Simulation summary

Sr2Cu2Al (#71) | DFT (PBEsol) | enthalpy of formation -0.1 eV per atom
CrMn2Pt (#123) | DFT (PBEsol) (remark: doubtful) | enthalpy of formation -0.2 eV per atom